HSEsol predicts that LiAgS (F-43m) (on the lattice of LiAgSe) has a calculated band gap Eg of 1.4 eV.
r2SCAN+SOC gives tetragonal CsRb₃Ca₄As₂Sb₂ (I4mm, No. 107) a calculated band gap Eg of 1.9 eV.
PBEsol gives monoclinic Mg₃Pd₆Ag₂Au (C2/m, No. 12) ((001)-plane biaxial strain: +0.8%) a calculated band gap Eg of 0.0 eV.
GW (G₀W₀@r2SCAN) gives tetragonal MgZn₂Se₃ (P4̄m2, No. 115) a calculated band gap Eg of 3.1 eV.